When P-4m2 InGaP$_{2}$(100) [zincblende (110)] covered by Fm-3m Pt(110) is calculated with r²SCAN+rVV10 with HSE06 band edges (remark: this method failed a lab check: a barrier's change between two metals on one substrate), the Schottky barrier Φ$_{n}$ is 0.957 eV and the Schottky barrier Φ$_{p}$ is 0.824 eV.